Computed values

Q: What does rev-vdW-DF2//r2SCAN+rVV10 give for the reaction Ru(tmm)(CO)3 → Ru(tmm)(CO)2* + CO (Ru(tmm)(CO)3 = tricarbonyl(trimethylenemethane)ruthenium) on amorphous HfO2 with 6.7 F per nm² (1.19 nm² cell) (remark: not checked against measurements; one patch of a glass that a learned potential made; the slab has a lower form)?
A: The ΔE_rxn (separated reactants → adsorbed products) is 0.87 eV, the ΔE_rxn (separated reactants → separated products) is 1.03 eV and the by-product desorption energy is 0.16 eV.

Task: estimate the optB88-vdW//r2SCAN+rVV10 result for the reaction RuCpEt(CO)2 → Ru(C5H5)Et(CO)* + CO (RuCpEt(CO)2 = dicarbonyl(cyclopentadienyl)(ethyl)ruthenium) at a full inhibitor layer of bis(dimethylamino)dimethylsilane (bound by SiMe2(NMe2)2 + H* → SiC4H12N* + C2H7N; 2.1 per nm²) on a-SiO₂ with a surface OH coverage of 4.1 per nm² (1.45 nm² surface unit cell) (remark: not checked against measurements; one patch of a glass that a learned potential made; the slab has a lower form).
Answer: ΔE_rxn (separated reactants → adsorbed products) 1.61 eV and ΔE_rxn (separated reactants → separated products) 1.82 eV

Q: What does rev-vdW-DF2//r2SCAN+rVV10 give for the reaction [C2H5S]* + Ru(tmm)(CO)3 → [C2H5S]Ru(tmm)(CO)2* + CO (Ru(tmm)(CO)3 = tricarbonyl(trimethylenemethane)ruthenium) at a full inhibitor layer of diethyl disulfide (bound by Et2S2 → 2 C2H5S*; 2.8 per nm²), less one molecule per cell, on clean TiN(100) surface (1.78 nm² surface unit cell) (remark: not checked against measurements; other bonds change too)?
A: The ΔE_rxn (separated reactants → adsorbed products) is 0.36 eV and the ΔE_rxn (separated reactants → separated products) is 0.37 eV.